Computed values

[HSE06 ΔSCF] a-SiO2 on a-InGaZnO4 (model 2), O atom (bonded to 1 N at 1.45 Å, 1 Ga at 1.97 Å and 1 In at 2.13 Å; bonded to the added N; 1.6 Å into the amorphous InGaZnO4 from the interface) at an O vacancy with added N (charge +1; 2.2 Å into the amorphous InGaZnO4 from the interface) in a stack (remark: atoms' shifts narrowly missed their lab check; one small model of the interface; includes a wider rearrangement of the stack; atoms move off their sites): core-level O 1s binding-energy shift (relative to the same atom without the defect) = 0.90 eV
[rev-vdW-DF2] dissociation of adsorbed Si3H8 into adsorbed SiH3SiH2 and SiH3 on Ni/Si-terminated NiSi(111) with 0.6 1,4-diisopropyl-1,4-diazabutadiene (iPr-dad) per nm² already adsorbed, 1.54 nm² cell, iPr-dad: 1,4-diisopropyl-1,4-diazabutadiene (remark: this method missed its lab check on clean surfaces' barriers; a lower path, on which other bonds change too, may exist; the clean surface's value is doubtful; the clean surface's cell may differ in width): energy of the transition state less that on the clean surface, both relative to the gas = -0.09 eV
[HSE] α-Al2O3 (R-3c), Sc on Al's site, in its lowest form at each charge (remark: not checked against measurements): transition level above valence band (0/-1) = 7.67 eV, pressure coefficient of the transition level's height above the valence band (0/-1) = 18 meV/GPa, pressure coefficient of the transition level's depth below the conduction band (0/-1) = 33 meV/GPa
[LAK on r²SCAN geometries] amorphous ternary oxide containing indium and gallium in a mole ratio of 2 to 1, O atom (bonded to 2 In and 1 Ga; 2.65 Å from the defect) at interstitial H (charge -1; as H on metal; nearest metals In at 2.0 Å, In at 2.0 Å, Ga at 3.0 Å, Ga at 3.2 Å and In at 3.5 Å) (remark: such values missed their lab check; a learned potential made the glass; usually not the lowest form at this charge; includes a lasting rearrangement of the glass): quadrupole coupling C_Q of ¹⁷O = 5.10 MHz
[LAK ΔSCF on r²SCAN geometries] amorphous multicomponent oxide with In, Ga and Zn cations in a mole ratio of 5:1:6, O atom (neighbours Zn at 1.96 Å (which has 4 O), Zn at 2.00 Å (4 O), In at 2.14 Å (5 O), In at 2.35 Å (6 O)), defect-free, quenched sample 5 (remark: not checked against measurements; a learned potential made the glass): core-level O 1s binding-energy shift (relative to its element's mean in the defect-free film) = 0.06 eV
[one-shot HSE06 on r²SCAN+rVV10 orbitals and geometries] a free-standing (001) film of 6 cation layers cut from antipolar orthorhombic (Pbca) ZrO2, indexed on a 10.1 × 5.3 × 5.1 Å cell, bare, doped with 1 La for Zr and 1 interstitial H per 53 Å² cell, dopants in the middle layers (remark: not checked against measurements; the k-mesh can miss a band edge): ionisation energy (face with the higher vacuum level) = 7.75 eV, ionisation energy (face with the lower vacuum level) = 7.27 eV, electron affinity (face with the higher vacuum level) = 2.94 eV, electron affinity (face with the lower vacuum level) = 2.46 eV, theoretical band gap (counting any surface states) = 4.8 eV
[DD-RSH-CAM] cristobalite-like germanium diselenide (I-42d), boron substitutional on selenium (remark: a charge may not be stable): transition level above valence band (-1/-2) = 2.27 eV, transition level below conduction band (-1/-2) = 0.59 eV, transition level above valence band (-2/-3) = 2.33 eV, transition level below conduction band (-2/-3) = 0.52 eV
[TASK] interstitial H near the interface of Al2O3 on In-terminated InP(001), 9.1 Å into the InP from interface 1, the upper cation-terminated (001) face of InP against Al2O3, bonded to 1 P at charge +1, bonded to 1 In at charge -1 (remark: one site in one model; a metastable level in HSE06; its depth differs with its charge; the same calculation in HSE06 missed its lab check): transition level above valence band of InP (0/-1) = 0.76 eV
[HSE] monoclinic zirconium oxide, germanium substitutional on zirconium paired with an oxygen vacancy defect, charge -1, spin 1/2, on the O site with 3 Zr at a mean 2.09 Å, about C1 symmetry, nucleus: O with 3 Zr at 2.06 to 2.16 Å, 2.76 Å from the atom with the most spin: net p spin on the atom (in its PAW sphere) = 0.005 electrons
[r²SCAN+rVV10] HF-adsorbed β-Si3N4(0001) (rearranged, initially clean, 9.3 molecules/nm²), 1.50 nm² cell (remark: a rebuilt layer, which a real surface needn't reach; from a provisional projection): mean ICOHP of the intact back bonds to Si before the modification (lifted surface N bonded to 3 H of the added atoms) = -8.60 eV, mean ICOHP of the intact back bonds to Si after the modification (lifted surface N bonded to 3 H of the added atoms) = -4.17 eV
[rev-vdW-DF2] Al(N(CH3)2)3 adsorbed on Al-terminated θ-CuAl2(001) precovered with 2.2 dmap per nm², 1.83 nm² cell, dmap: 1-dimethylamino-2-propoxide (remark: the layer rearranges into a higher form than its reference, and a lower one may exist): shortest bond from adsorbate Al to surface Al = 2.65 Å, shortest bond from adsorbate N to surface Al = 2.02 Å, longest Al-N bond length within the adsorbate = 1.96 Å, longest C-N bond length within the adsorbate = 1.48 Å
[r²SCAN] amorphous multicomponent oxide with In, Ga and Zn cations in a mole ratio of 3:2:1, In atom (neighbours O at 2.14, 2.15, 2.16, 2.20, 2.45 and 2.51 Å; nearest metal In at 3.17 Å; 2.19 Å from the defect) at an O vacancy (charge +2; the missing O was bonded to 2 In, 1 Ga and 1 Zn; nearest metals Ga at 2.0 Å, In at 2.1 Å, Zn at 2.2 Å, In at 2.2 Å and In at 3.4 Å) (remark: such values missed their lab check, which had only other elements; a learned potential made the glass): quadrupole coupling C_Q of ¹¹⁵In = -183 MHz, field-gradient asymmetry η = 0.84
[r²SCAN] S solute at the (11-22)[1-100] symmetrical tilt grain boundary in hcp Ru, substituting for Ru 1.2 Å from the boundary plane, one solute atom per 0.95 nm² (remark: this method missed its lab check): segregation energy from a substitutional site in bulk Ru (negative if bound) = -0.89 eV
[binary-encounter-Bethe (BEB) theory on G0W0 levels//ωB97X-D3(BJ)] gaseous VCp2, name: bis(cyclopentadienyl)vanadium (remark: not checked against measurements): electron-impact ionization rate coefficient (Maxwellian electrons, kT = 2 eV) = 1.7e-15 m³/s, electron-impact ionization rate coefficient (Maxwellian electrons, kT = 3 eV) = 9.9e-15 m³/s, electron-impact ionization rate coefficient (Maxwellian electrons, kT = 5 eV) = 5e-14 m³/s, electron-impact ionization rate coefficient (Maxwellian electrons, kT = 10 eV) = 2.2e-13 m³/s
[r²SCAN ΔSCF] amorphous multicomponent oxide with In, Ga and Zn cations in a mole ratio of 3:1:1, In atom (neighbours O at 2.11, 2.15, 2.29, 2.34 and 2.60 Å; H at 1.94 Å; nearest metal Ga at 3.38 Å; 1.94 Å from the defect) at an O vacancy holding two H (charge 0; as two H on metals; the missing O was bonded to 4 In; nearest metals In at 2.1 Å, In at 2.2 Å, In at 2.4 Å, In at 2.6 Å and In at 3.8 Å) (remark: not checked against measurements; a learned potential made the glass; the structure isn't a minimum in HSE06): core-level In 3d binding-energy shift (relative to its element's mean in the defect-free film) = 0.49 eV
[HSE06 on r²SCAN geometries] amorphous ternary oxide containing indium and gallium in a mole ratio of 1 to 5, O atom (bonded to 1 In and 3 Ga at 1.92 to 2.17 Å), defect-free, quenched sample 7 (remark: such values missed their lab check; a learned potential made the glass): quadrupole coupling C_Q of ¹⁷O = 3.35 MHz
[PBE0-D3(BJ)/SMD//B3LYP-D4 with no outer waters] aqueous conversion of [Sn(NH3)(OH)(H2O)2]⁺ (distorted seesaw, singlet) to [Sn(NH3)(OH)(H2O)]⁺ (trigonal pyramidal, singlet), balanced by liquid water (remark: not checked against measurements): standard Gibbs energy change at 25 °C = 3.9 kJ/mol
[r²SCAN] AlTi2C (P63/mmc), cleavage along the (10-10) plane, MAX-phase structure, a corrugated cut whose sides interlock by 0.88 Å, with Al outermost on both sides (remark: not checked against measurements; r2SCAN probably overstates the clean faces' magnetism; this cut was chosen for its relaxed work, and a flat one may break fewer bonds): rigid work of separation (both faces together, unrelaxed) = 4.41 J/m², peak traction (in rigid separation) = 31.1 GPa, opening at the peak traction = 0.56 Å, rigid work of separation per broken bond = 0.96 eV
[r²SCAN] amorphous multicomponent oxide with In, Ga and Zn cations in a mole ratio of 2:3:1, O atom (bonded to 1 In, 1 Ga and 1 Zn at 1.84 to 2.06 Å), defect-free, quenched sample 4 (remark: such values missed their lab check; a learned potential made the glass): quadrupole coupling C_Q of ¹⁷O = 5.58 MHz, field-gradient asymmetry η = 0.58
[r²SCAN] amorphous In-Ga oxide (In:Ga = 3:1), O atom (bonded to 3 In at 2.07 to 2.15 Å), defect-free, quenched sample 6 (remark: such values missed their lab check; a learned potential made the glass): quadrupole coupling C_Q of ¹⁷O = 4.60 MHz, field-gradient asymmetry η = 0.46
[GGA-PBEsol] periodic (111) heterostructure of alternating BaTiO3 and BaZrO3 perovskite layers, 2 and 2 cation planes in turn, stress-free, space group P1, pseudocubic axes a ≤ b ≤ c, single domain at 0 K and fixed strain (remark: the same calculation in r2SCAN+rVV10 missed its lab check; a very soft mode makes the permittivity uncertain normal to the layers; functionals disagree on whether it's polar; the cell is polar, so this may be a frozen ferroelectric's response): mean static permittivity = 337, static permittivity normal to the layers = 164, static permittivity along a = 710, static permittivity along b = 179, static permittivity along c = 126
[PBEsol ΔSCF on r²SCAN+rVV10 geometries] hydroxylated monoclinic HfO2 (-111) facet with 2.3 terminal OH and 2.3 μ-OH groups per nm², Mo atom (in MoO2; bonded to 2 O, and to 3 O of the surface) of the adsorbed product of the step O-H* + O-MoO2Cl* → (O)2MoO2* + HCl (earlier: MoO2Cl2 binds at O-H and loses Cl as HCl), coverage 0.76 per nm² (remark: not checked against measurements; the product may have lower forms; less sure for a transition metal in a compound): core-level Mo 3d5/2 binding-energy shift (relative to Mo bonded to 2 O and 2 Cl in gaseous MoO2Cl2) = -2.61 eV
[HSE06 on r²SCAN+rVV10 geometries] layered hexagonal (held flat) AlN with Zn on 16.7% of the cation sites and Si on 16.7% of the cation sites, clamped to the wurtzite phase's (0001) plane at +3% biaxial strain, one quasi-random Al32Zn8Si8N48 cell (remark: not checked against measurements): highest filled level relative to the wurtzite film's (aligned at the anions) = 0.83 eV, lowest empty level relative to the wurtzite film's (aligned at the anions) = 0.73 eV
[ωB97M-V//ωB97X-D3(BJ)] reactant complex of the gas-phase abstraction Pt(acac)2 + NH2 → Pt(CH3C(O)CHC(CH2)O)(acac) + NH3, doublet; acac: acetylacetonate (remark: not checked against measurements): enthalpy at 298 K relative to the separated reactants = -15.2 kJ/mol